decomposition of surface-bound CHCHCHCHC to surface-bound CCHCHCHC and hydrogen adatom on Ru(0001) by harmonic transition-state theory on r2SCAN+rVV10//rev-vdW-DF2 (remark: the same calculation in rev-vdW-DF2 missed its lab check on barriers) => log10 of the forward rate constant in s⁻¹ (200 °C) 12.4, log10 of the forward rate constant in s⁻¹ (300 °C) 12.5, log10 of the forward rate constant in s⁻¹ (400 °C) 12.7, log10 of the backward rate constant in s⁻¹ (300 °C, per site at unit coverages) 7.9
dissociation of adsorbed cyclo[CH₂CH₂CH₂CH₂CH₂CH₂] into cyclo[CH₂CH₂CH₂CH₂CH₂CH]* and H* on Mo(110) by harmonic transition-state theory on r2SCAN+rVV10//rev-vdW-DF2 (remark: the same calculation in rev-vdW-DF2 missed its lab check on barriers) => log10 of the forward rate constant in s⁻¹ (200 °C) 6.5, log10 of the forward rate constant in s⁻¹ (300 °C) 7.5, log10 of the forward rate constant in s⁻¹ (400 °C) 8.2, log10 of the backward rate constant in s⁻¹ (300 °C, per site at unit coverages) 3.5, log10 of the reaction probability per collision from the gas (300 °C) -1.2